Computed values

* monoclinic HfO2 (space group P21/c, #14), Co_Hf, charge +1, spin 1, about C1 symmetry, nucleus: O with 1 Co at 1.86 Å and 2 Hf at 2.08 to 2.09 Å, 1.86 Å from the atom with the most spin: DD-PBE0 on HSE06 geometries (remark: a lower, rearranged state exists; the ground state is unsure) isotropic hyperfine parameter a for ¹⁷O -1.21 MHz, anisotropic ¹⁷O hyperfine coupling constant b (A∥ = a + 2b) 7.11 MHz, nuclear quadrupole coupling constant of ¹⁷O -7.53 MHz, spin density integrated over the atom's Voronoi cell -0.052 electrons
* α-quartz SiO2, (V_O–Al_Si) defect complex, charge 0, spin 1/2, about C1 symmetry, nucleus: O with 2 Si at 1.60 to 1.62 Å, 1.6 Å from the atom with the most spin, the higher in isotropic coupling's size of 2 such: DD-PBE0 on HSE06 geometries (remark: this charge is never the stable one) isotropic hyperfine parameter a for ¹⁷O -75.3 MHz, anisotropic ¹⁷O hyperfine coupling constant b (A∥ = a + 2b) -8.38 MHz, nuclear quadrupole coupling constant of ¹⁷O -5.62 MHz, spin density integrated over the atom's Voronoi cell 0.056 electrons